Task: estimate the GGA-PBEsol result for a (001) film of Ag4Cu5 (about 12 Å thick ({531} on the underlying cubic axes), with Al for the outermost Ag).
Answer: mean NN distance 2.519 Å, thickness excluding van der Waals radii 10.14 Å and distance from a substituted site to the nearest host atom in the film 2.428 Å

Task: estimate the r²SCAN result for the (001) surface of monoclinic AuAlS2 (gold aluminum sulfide) (space group C2/c, no. 15) (11.7 Å film).
Answer: E_vac − E_CBM 3.81 eV

Q: What does HSE give for the (001) surface of monoclinic potassium hexabromoiridate(IV) (space group C2/m, no. 12) (11.9 Å film)?
A: The maximum spin magnetic moment on a single atom is 0.677 μB.

Q: What does GGA-PBEsol give for S on the Te site (next to 3 Cu and 1 Sn) in monoclinic Cu2SnTe3 (copper tin telluride) (space group Cm, no. 8) (1 in 15)?
A: The substitution energy is -0.40 eV.

Q: What does rev-vdW-DF2 give for the (010) surface of orthorhombic VHf3NbC5 (vanadium hafnium niobium carbide) (space group Imm2, no. 44) (6.7 Å film)?
A: The work function φ is 4.09 eV.

Q: What does GGA-PBEsol give for Sn substituting for In in Ba3InSe4Cl (space group I4/mcm) (1 in 4) (remark: doubtful: it relaxed to a cell whose proportions differ from the given one's by over 8%)?
A: The total magnetization of the cell is 0.505 μB and the maximum spin magnetic moment on a single atom is 0.092 μB.

Task: estimate the GGA-PBEsol result for S on the O site in tetragonal SrAgO2 (strontium silver oxide) (space group P4/mmm, no. 123) (1 in 16).
Answer: lattice constant a 4.217 Å, lattice constant c 3.398 Å, doped-site bond distance d_avg, averaged over the 2 nearest neighbours 2.242 Å and volume change per atom 4.124 %

Q: What does PET-OMAD-S (machine-learned potential) give for a neutral Zr-on-Hf antisite defect in hexagonal HfZr5N6 (hafnium zirconium nitride) (space group P-6m2, no. 187) (48-atom cell, from the pure elements)?
A: The defect formation energy is -0.05 eV.

Task: estimate the HSE result for a neutral Cd interstitial in CdSnCl6 (space group R-3) (32-atom cell).
Answer: computed highest occupied to lowest unoccupied eigenvalue gap 1.708 eV

Task: estimate the GGA-PBEsol result for tetragonal IrNi2Zn4 intermetallic (space group I4/mmm, no. 139).
Answer: N(E) within ~0.4 eV of E_F 0.379 states/eV per atom

Task: estimate the r²SCAN result for the (101) surface of tetragonal Ca2LaAu2 intermetallic (space group P4/mbm, no. 127) (7.6 Å film).
Answer: N(E) within ~0.2 eV of E_F 0.829 states/eV per atom

Task: estimate the HISS result for Nb on the Sn site in tetragonal CdZnSnSe4 (cadmium zinc tin selenide) (space group I-4, no. 82) (1 in 5).
Answer: computed highest occupied to lowest unoccupied eigenvalue gap 1.306 eV, total magnetization of the cell 1 μB and maximum spin magnetic moment on a single atom 0.706 μB

Task: estimate the HISS result for BiMnSe3 (space group P21/m).
Answer: net spin moment 0.79 μB/atom

Task: estimate the GGA-PBEsol result for the neutral Cu interstitial in orthorhombic Gd3AlO6 (gadolinium aluminum oxide) (space group Cmc21, no. 36) (40-atom cell, from the pure elements).
Answer: defect formation energy 4.15 eV

Task: estimate the DFT-LDA result for monoclinic In2GaP2As (space group Cm, no. 8).
Answer: computed E_g 0.26 eV

Task: estimate the GGA-PBEsol result for monoclinic Ca3Hg2As3P (space group Cm, no. 8).
Answer: computed E_g 0.00 eV